{"formula": "O4TiV", "sg": "Cmmm", "xc": "r2SCAN+U", "remark": "without LO-TO splitting", "maximum zone-center phonon frequency (no LO-TO splitting) [1/cm]": 815}
{"formula": "Lu6CoBi2", "sg": "P-62m", "xc": "DFT (PBEsol)", "compression modulus [GPa]": 69}
{"formula": "GeTi2Zr", "sg": "Cmcm", "xc": "r2SCAN meta-GGA", "mean atomic volume [Å³/atom]": 18.1}
{"formula": "Mg2ZnP2", "sg": "P3m1", "xc": "r2SCAN+rVV10", "compression modulus [GPa]": 73}
{"formula": "SnTeY2", "sg": "P4/mmm", "xc": "r2SCAN+rVV10", "ρ [g/cm^3]": 5.98, "energy relative to the most stable decomposition products [meV per atom]": 19, "cohesive energy E_c [eV/atom]": 4.94, "N(E_F) [per eV per atom]": 0.24}
{"formula": "Al7Ni3", "sg": "Im-3m", "xc": "r2SCAN meta-GGA", "magnetization M [Bohr magnetons per atom]": 0.00}
{"formula": "AsSb4Te7", "sg": "P-3m1", "xc": "optB86b-vdW", "computed VBM–CBM gap [eV]": 0.00}
{"formula": "MAX-phase AlNTi2", "xc": "r2SCAN meta-GGA", "lowest principal resistivity ρ_min at 300 K (phonon scattering only) [uOhm cm]": 15.90}
{"formula": "C14 ZrAl2", "sg": "P63/mmc", "xc": "revTPSS", "ρ [g/cm^3]": 4.61, "N(E_F) [per eV per atom]": 0.35, "experimental value": "density = 4.56 g/cm³ (C14, MgZn2 type Laves phase, calculated from X-ray cell)"}
{"formula": "Sc2InN", "sg": "P63/mmc", "case": "temperature: 750", "xc": "HSE06 hybrid DFT", "remark": "without scattering by electrons; metallic, and in good metals electrons carry most of the heat; the lattice part leaves out scattering by electrons, so may be too high", "lattice contribution to the thermal conductivity at 750 K, maximum over all directions (Boltzmann transport, HSE06) [W m⁻¹ K⁻¹]": 4.34, "HSE06-BTE average κ_lat at 750 K with no isotope scattering [W m⁻¹ K⁻¹]": 3.85, "HSE06 lattice thermal conductivity in the a direction at 750 K from the phonon BTE [W m⁻¹ K⁻¹]": 4.34, "HSE06-BTE κ_l ∥ b at 750 K [W m⁻¹ K⁻¹]": 4.34, "c-axis lattice thermal conductivity at 750 K from the Boltzmann transport equation with HSE06 [W m⁻¹ K⁻¹]": 2.87}
{"formula": "CdGeIn2N4", "sg": "I-42m", "xc": "r2SCAN meta-GGA", "lattice thermal conductivity along the a axis at 300 K from the Boltzmann transport equation with r2SCAN [W m⁻¹ K⁻¹]": 37.29, "κ_L along b at 300 K (r2SCAN, phonon BTE) [W m⁻¹ K⁻¹]": 37.29, "lattice contribution to the c-axis thermal conductivity at 300 K from Boltzmann transport theory at the r2SCAN level [W m⁻¹ K⁻¹]": 33.22, "r2SCAN BTE mean free path Λ_50 at 50% thermal conductivity accumulation at 300 K [nm]": 248.4, "Tr(κ_L)/3 of the isotopically pure material at 300 K (BTE, r2SCAN functional) [W m⁻¹ K⁻¹]": 37.86, "r2SCAN BTE 4ph share of heat-carrying phonon scattering at T = 300 K [%]": 5.4}
{"formula": "Pd3Pt2", "sg": "I4/mmm", "xc": "DFT (PBEsol)", "computed VBM–CBM gap [eV]": 0.00}